First-principles data

PET-OMat-S (machine-learned potential) run on La2Zn6Pb3Si [P-6m2] (remark: doubtful: the cell and its end members may not have kept one structure) finished: mixing enthalpy with respect to P6/mmm LaZn3Si2 and P6/mmm LaZn3Pb2 = 31.61 meV per atom